Computed values

α-cristobalite SiO2(101) slab with 4.9 single Si–OH groups per square nanometer of surface, reaction O-Zr(NEtMe)3* → O-ZrH(NEtMe)2* + MeN=CHMe (β-hydride elimination; following O-H* + Zr(NEtMe)4 → O-Zr(NEtMe)3* + HNEtMe; the grafted Zr is bonded to one O and one OH of the surface), periodic cell with a 1.63 nm² cross section
functional: rev-vdW-DF2//r²SCAN+rVV10
remark: not checked against measurements
energy of the separated products relative to the initial state: 2.24 eV
ΔE_r (to separated products, best site found): 1.97 eV
ΔE to the adsorbed products (before desorption): 1.23 eV
desorption energy of the gas-phase product: 1.01 eV

dissociation of adsorbed Al(CH3CH(CH2)CH3)2(EtCp) into Al(CH3CH(CH2)CH3)(EtCp) and CH3CH(CH2)CH3, both adsorbed, on Al/Ru-terminated RuAl(110)
functional: r²SCAN+rVV10//rev-vdW-DF2
remark: this method puts whole depositions too far uphill; an adsorbate's ring lies on the surface, and has nearly left its metal; the slab's lower magnetic state isn't used
reaction energy relative to isolated adsorbed species, without coadsorbate interactions: -0.25 eV

reaction CH2CCH(CH2)O* + O* → CH2CH(O)CCH* + OH* on the Ir(100) surface
functional: rev-vdW-DF2
remark: not checked against measurements
reaction energy relative to isolated adsorbed species, without coadsorbate interactions: -0.36 eV

reaction AlH2(N(CH3)2)* → AlH(N(CH3)2)* + H* on Al/Cu-terminated θ-CuAl2(101)
functional: rev-vdW-DF2
remark: this method puts whole depositions too far uphill
reaction energy relative to isolated adsorbed species, without coadsorbate interactions: 0.01 eV

elementary step cyclo[CCCH2CHCCHCHCH]* + O* -> cyclo[CCCHCHCCHCHCH]* + OH* on the Rh(100) surface
functional: optB88-vdW//rev-vdW-DF2
remark: not checked against measurements
reaction energy relative to isolated adsorbed species, without coadsorbate interactions: 0.07 eV

reaction Hf(MeCp)2(CH3)* → Hf(MeCp)2* + CH3* on Hf/N-terminated HfN(100)
functional: RPBE//rev-vdW-DF2
remark: this method puts whole depositions too far uphill
reaction energy relative to isolated adsorbed species, without coadsorbate interactions: -0.60 eV

HCOOH(ads) → COOH(ads) + H(ads) on acetylacetonate-covered Mo(110) (2.3 ligands/nm²), 1.75 nm² cell, acac: acetylacetonate
functional: RPBE//rev-vdW-DF2
remark: not checked against measurements; the layer has a lower arrangement that the search missed
reaction energy relative to isolated adsorbed species, without coadsorbate interactions: -0.54 eV